TiRh$_{3}$ (Pm$\bar{3}$m)
functional: DFT (PBEsol)
remark: not checked against measurements
squared intraband plasma frequency in energy units, ħ²ω_p²: 38.0 eV²

CrB-type ZrAl
functional: r2SCAN meta-GGA
remark: not checked against measurements
(ħω_p,a)²: 36.7 eV²
b-axis Drude plasma energy squared: 11.0 eV²
(ħω_p,c)²: 12.5 eV²

half-Heusler MgNiBi (F-43m)
functional: r2SCAN with spin–orbit coupling
remark: not checked against measurements
squared intraband plasma frequency in energy units, ħ²ω_p²: 25.7 eV²

YCo$_{2}$B$_{2}$ (I4/mmm)
functional: DFT (PBEsol)
remark: not checked against measurements
(ħω_p,a)²: 14.9 eV²
(ħω_p,c)²: 29.0 eV²

half-Heusler MgPtSb
functional: r2SCAN meta-GGA
remark: not checked against measurements
squared intraband plasma frequency in energy units, ħ²ω_p²: 39.5 eV²

BaAg$_{5}$ (P6/mmm)
functional: RPBE
remark: not checked against measurements
(ħω_p,a)²: 15.4 eV²
(ħω_p,c)²: 47.8 eV²

CuAuSn (I4/mmm)
functional: DFT (PBEsol)
remark: not checked against measurements
(ħω_p,a)²: 61.8 eV²
(ħω_p,c)²: 32.4 eV²

rock-salt NbC
functional: DFT (PBEsol)
remark: not checked against measurements
squared intraband plasma frequency in energy units, ħ²ω_p²: 57.5 eV²

B2 PdAl (Pm-3m)
functional: r2SCAN meta-GGA
remark: not checked against measurements
squared intraband plasma frequency in energy units, ħ²ω_p²: 68.7 eV²

B2 RuGa (Pm$\bar{3}$m)
functional: DFT (PBEsol)
remark: not checked against measurements
squared intraband plasma frequency in energy units, ħ²ω_p²: 57.0 eV²

auricupride (Cu$_{3}$Au)
functional: r2SCAN with spin–orbit coupling
remark: not checked against measurements
squared intraband plasma frequency in energy units, ħ²ω_p²: 51.6 eV²

half-Heusler MgPdSb
functional: r2SCAN with spin–orbit coupling
remark: not checked against measurements
squared intraband plasma frequency in energy units, ħ²ω_p²: 37.0 eV²

tetragonal WSi$_{2}$
functional: DFT (PBEsol)
remark: not checked against measurements
(ħω_p,a)²: 7.02 eV²
(ħω_p,c)²: 9.35 eV²

LiNi$_{2}$Si (Fm$\bar{3}$m)
functional: RPBE
remark: not checked against measurements
squared intraband plasma frequency in energy units, ħ²ω_p²: 43.8 eV²

D022 Al$_{3}$Hf, D0_22 structure
functional: DFT (PBEsol)
remark: not checked against measurements
(ħω_p,a)²: 24.6 eV²
(ħω_p,c)²: 21.1 eV²

Cu$_{2}$Sb (P4/nmm)
functional: RPBE
remark: not checked against measurements
(ħω_p,a)²: 41.9 eV²
(ħω_p,c)²: 32.5 eV²